{"compound": "tetragonal CoGaCrO₄", "space_group": "No. 91", "method": "r2SCAN+U", "elastic tensor component C11 [GPa]": 317, "elastic tensor component C12 [GPa]": 107, "elastic tensor component C13 [GPa]": 158, "elastic tensor component C33 [GPa]": 267, "elastic tensor component C44 [GPa]": 106, "elastic tensor component C66 [GPa]": 54.1}
{"compound": "rhombohedral AuAlS₂", "space_group": "No. 166", "method": "r²SCAN", "elastic tensor component C11 [GPa]": 123, "elastic tensor component C12 [GPa]": 38.7, "elastic tensor component C13 [GPa]": 51.5, "elastic tensor component C33 [GPa]": 349, "elastic tensor component C44 [GPa]": 13.3, "elastic tensor component C14 [GPa]": 7.5}
{"compound": "monoclinic La₃Ir₄Ga₂", "space_group": "No. 12", "method": "r²SCAN", "elastic tensor component C44 [GPa]": 26.8, "elastic tensor component C55 [GPa]": 32.8, "elastic tensor component C66 [GPa]": 21.6, "elastic tensor component C15 [GPa]": 0.0, "elastic tensor component C25 [GPa]": -1.2, "elastic tensor component C35 [GPa]": 16.6}
{"compound": "tetragonal BiNiON", "space_group": "No. 129", "method": "r²SCAN", "remark": "elastically unstable", "elastic tensor component C11 [GPa]": 168, "elastic tensor component C12 [GPa]": 83.6, "elastic tensor component C13 [GPa]": 51.6, "elastic tensor component C33 [GPa]": 161, "elastic tensor component C44 [GPa]": -18.3, "elastic tensor component C66 [GPa]": 61.6}
{"compound": "Sc2MoRu3", "space_group": "Cmmm", "method": "r²SCAN", "elastic tensor component C44 [GPa]": 84.8, "elastic tensor component C55 [GPa]": 76.3, "elastic tensor component C66 [GPa]": 113}
{"compound": "tetragonal La₃Mg₄", "space_group": "No. 139", "method": "r²SCAN", "elastic tensor component C11 [GPa]": 47.7, "elastic tensor component C12 [GPa]": 17.8, "elastic tensor component C13 [GPa]": 26.0, "elastic tensor component C33 [GPa]": 49.6, "elastic tensor component C44 [GPa]": 29.6, "elastic tensor component C66 [GPa]": 27.3}
{"compound": "triclinic CrNb₂Se₆", "space_group": "No. 2", "method": "r2SCAN+rVV10", "elastic tensor component C11 [GPa]": 105, "elastic tensor component C12 [GPa]": 14.3, "elastic tensor component C13 [GPa]": 15.8, "elastic tensor component C22 [GPa]": 40.8, "elastic tensor component C23 [GPa]": 31.2, "elastic tensor component C33 [GPa]": 62.0}
{"compound": "monoclinic BaIn₃Bi₂", "space_group": "No. 12", "method": "r2SCAN+rVV10", "elastic tensor component C46 [GPa]": 3.7}
{"compound": "monoclinic La₃Ag₂Al₄", "space_group": "No. 12", "method": "r²SCAN", "elastic tensor component C44 [GPa]": 43.6, "elastic tensor component C55 [GPa]": 29.3, "elastic tensor component C66 [GPa]": 44.7, "elastic tensor component C15 [GPa]": -11.0, "elastic tensor component C25 [GPa]": 0.8, "elastic tensor component C35 [GPa]": -14.2}
{"compound": "tetragonal Sc₂MgPd₂", "space_group": "No. 127", "method": "r²SCAN", "elastic tensor component C11 [GPa]": 106, "elastic tensor component C12 [GPa]": 101, "elastic tensor component C13 [GPa]": 80.7, "elastic tensor component C33 [GPa]": 118, "elastic tensor component C44 [GPa]": 35.9, "elastic tensor component C66 [GPa]": 31.9}
{"compound": "orthorhombic SrMg₇Ag₅", "space_group": "No. 44", "method": "r²SCAN", "elastic tensor component C11 [GPa]": 107, "elastic tensor component C12 [GPa]": 35.7, "elastic tensor component C13 [GPa]": 28.0, "elastic tensor component C22 [GPa]": 107, "elastic tensor component C23 [GPa]": 23.3, "elastic tensor component C33 [GPa]": 104}
{"compound": "black sodalite (Na₄Al₃Si₃O₁₂)", "method": "r²SCAN", "elastic tensor component C11 [GPa]": 62.8, "elastic tensor component C12 [GPa]": 14.6, "elastic tensor component C44 [GPa]": 34.8}
{"compound": "hexagonal GaVO₃", "space_group": "No. 194", "method": "r2SCAN+U", "remark": "elastically unstable", "elastic tensor component C11 [GPa]": 248, "elastic tensor component C12 [GPa]": 255, "elastic tensor component C13 [GPa]": 167, "elastic tensor component C33 [GPa]": 281, "elastic tensor component C44 [GPa]": 100}
{"compound": "monoclinic Ba₂Pd₆AgSi", "space_group": "No. 12", "method": "r²SCAN", "elastic tensor component C44 [GPa]": 30.1, "elastic tensor component C55 [GPa]": 27.3, "elastic tensor component C66 [GPa]": 29.9, "elastic tensor component C15 [GPa]": -3.7, "elastic tensor component C25 [GPa]": -16.2, "elastic tensor component C35 [GPa]": -8.5}
{"compound": "orthorhombic Ca₆RuN₅", "space_group": "No. 63", "method": "r²SCAN", "elastic tensor component C44 [GPa]": 21.8, "elastic tensor component C55 [GPa]": 6.3, "elastic tensor component C66 [GPa]": 32.3}
{"compound": "tetragonal Ba₅Mg₄In₄", "space_group": "No. 87", "method": "r²SCAN", "remark": "elastically unstable", "elastic tensor component C11 [GPa]": 26.2, "elastic tensor component C12 [GPa]": 25.7, "elastic tensor component C13 [GPa]": 18.8, "elastic tensor component C33 [GPa]": 45.4, "elastic tensor component C44 [GPa]": 17.4, "elastic tensor component C66 [GPa]": 18.2}
{"compound": "orthorhombic Sc₂GeAs", "space_group": "No. 63", "method": "r²SCAN", "elastic tensor component C44 [GPa]": 36.5, "elastic tensor component C55 [GPa]": 94.4, "elastic tensor component C66 [GPa]": 52.2}
{"compound": "Li2CuW2O8", "space_group": "P-1", "method": "r²SCAN", "elastic tensor component C24 [GPa]": 6.5, "elastic tensor component C25 [GPa]": -20.7, "elastic tensor component C26 [GPa]": 21.0, "elastic tensor component C34 [GPa]": 6.9, "elastic tensor component C35 [GPa]": -31.2, "elastic tensor component C36 [GPa]": 8.5}
{"compound": "BaLaBS4", "space_group": "P21/m", "method": "r²SCAN", "elastic tensor component C44 [GPa]": 30.5, "elastic tensor component C55 [GPa]": 25.5, "elastic tensor component C66 [GPa]": 16.3, "elastic tensor component C15 [GPa]": -22.5, "elastic tensor component C25 [GPa]": 0.6, "elastic tensor component C35 [GPa]": -1.2}
{"compound": "monoclinic Ca₃YTi₄O₁₂", "space_group": "No. 6", "method": "r2SCAN+U", "elastic tensor component C46 [GPa]": 0.9}
{"compound": "cubic NbFeRuAl", "space_group": "No. 216", "method": "r²SCAN", "elastic tensor component C11 [GPa]": 417, "elastic tensor component C12 [GPa]": 143, "elastic tensor component C44 [GPa]": 134}
{"compound": "orthorhombic YPd₂Si", "space_group": "No. 62", "method": "r²SCAN", "elastic tensor component C11 [GPa]": 189, "elastic tensor component C12 [GPa]": 111, "elastic tensor component C13 [GPa]": 101, "elastic tensor component C22 [GPa]": 238, "elastic tensor component C23 [GPa]": 93.0, "elastic tensor component C33 [GPa]": 193}
{"compound": "monoclinic Co₃Mn(PO₄)₄", "space_group": "No. 6", "method": "r2SCAN+U", "elastic tensor component C44 [GPa]": 54.8, "elastic tensor component C55 [GPa]": 55.0, "elastic tensor component C66 [GPa]": 41.3, "elastic tensor component C15 [GPa]": 3.9, "elastic tensor component C25 [GPa]": 7.0, "elastic tensor component C35 [GPa]": -4.7}
{"compound": "cubic In₇Te", "space_group": "No. 225", "method": "r²SCAN", "remark": "elastically unstable", "elastic tensor component C11 [GPa]": 27.9, "elastic tensor component C12 [GPa]": 38.6, "elastic tensor component C44 [GPa]": 6.9}
{"compound": "monoclinic FeNi₄Ga", "space_group": "No. 12", "method": "r²SCAN", "elastic tensor component C46 [GPa]": -27.0}
{"compound": "triclinic C₁₁H₈FeN₄O₇", "space_group": "No. 2", "method": "r2SCAN+rVV10", "elastic tensor component C11 [GPa]": 17.7, "elastic tensor component C12 [GPa]": 16.4, "elastic tensor component C13 [GPa]": 17.4, "elastic tensor component C22 [GPa]": 75.3, "elastic tensor component C23 [GPa]": 26.5, "elastic tensor component C33 [GPa]": 45.4}
{"compound": "hexagonal Y₆Ag₂Ge", "space_group": "No. 189", "method": "r²SCAN", "elastic tensor component C11 [GPa]": 69.4, "elastic tensor component C12 [GPa]": 52.5, "elastic tensor component C13 [GPa]": 50.4, "elastic tensor component C33 [GPa]": 83.4, "elastic tensor component C44 [GPa]": 37.9}
{"compound": "Ta2V3B6", "space_group": "Cmmm", "method": "r²SCAN", "elastic tensor component C11 [GPa]": 641, "elastic tensor component C12 [GPa]": 110, "elastic tensor component C13 [GPa]": 149, "elastic tensor component C22 [GPa]": 626, "elastic tensor component C23 [GPa]": 171, "elastic tensor component C33 [GPa]": 500}
{"compound": "monoclinic Cu₃Se₂F₂", "space_group": "No. 14", "method": "r²SCAN", "elastic tensor component C46 [GPa]": -7.6}
{"compound": "triclinic MgNi₄CoO₈", "space_group": "No. 2", "method": "r2SCAN+U", "elastic tensor component C45 [GPa]": 1.4, "elastic tensor component C46 [GPa]": 0.1, "elastic tensor component C56 [GPa]": -2.6}
{"compound": "orthorhombic CaPt₂Ga₅", "space_group": "No. 71", "method": "r²SCAN", "elastic tensor component C44 [GPa]": 41.9, "elastic tensor component C55 [GPa]": 36.2, "elastic tensor component C66 [GPa]": 41.7}
{"compound": "triclinic C₅H₉N₉O₂S", "space_group": "No. 2", "method": "r2SCAN+rVV10", "elastic tensor component C45 [GPa]": -4.9, "elastic tensor component C46 [GPa]": -2.2, "elastic tensor component C56 [GPa]": -1.2}